r2SCAN+SOC run on Ta5NbW6 [Immm], neutral W vacancy (next to 1 Nb and 7 Ta), 24-atom cell, from the pure elements (remark: doubtful: it includes the strain energy of another functional's geometry) finished: energy of formation = 3.35 eV
r2SCAN+rVV10 run on CaWO4 [I41/a] finished: theoretical maximum bandgap in the neighbourhood of the Fermi energy = 4.576 eV, theoretical HOMO-LUMO gap = 4.576 eV
DFT-HSE06 run on Mg3Cd2Zn3O8 [Pm], In substituting for Zn (site 3 of 3), 1 in 6 finished: theoretical maximum bandgap in the neighbourhood of the Fermi energy = 1.946 eV, theoretical HOMO-LUMO gap = 0.000 eV
TM run on (110) AlCuGe surface [F-43m, no. 216], t_film = 10.1 Å (remark: doubtful: it includes the strain energy of another functional's geometry) finished: E_surf = 1.30 J m-2
MS-PBEl run on Mg2ZrO4 [Fd-3m], neutral O vacancy, 28-atom cell, from the pure elements (remark: doubtful: it includes the strain energy of another functional's geometry) finished: energy of formation = 6.49 eV
MVS run on Ga2AlP2Sb [Imm2], (010) surface, 12.0 Å film finished: electron affinity χ = 4.28 eV
HSE12 run on (0001) Al2ScSi2 surface [P-3m1, no. 164], t_film = 12.3 Å (remark: doubtful: it includes the strain energy of another functional's geometry) finished: E_surf = 1.02 J m-2
HSE12s run on (001) Pd4SrSi2 surface [P42/mnm, no. 136], t_film = 5.6 Å finished: density of electronic states g(E) within roughly 0.2 eV on either side of the Fermi level = 0.320 states/eV per atom
EAM (force field) run on Al4Ag4Cu [I4/mmm, no. 139] finished: average volume per atom = 16.2 Å^3/atom
DFT-r2SCAN run on (10-10) Sn6Au3Ni2Pd surface [P-3m1, no. 164], t_film = 10.7 Å finished: average nearest-neighbor distance = 2.630 Å, vertical distance between the film's topmost and bottommost nuclei = 9.417 Å, smallest interatomic separation = 2.557 Å
DFT-HSE06 run on Zn7MgSeTe7 [Pmm2, no. 25] finished: theoretical Eg = 2.18 eV
DFT-PBEsol run on RbSbTe2 [R3m], neutral F interstitial, 28-atom cell, from the pure elements finished: energy of formation = -2.77 eV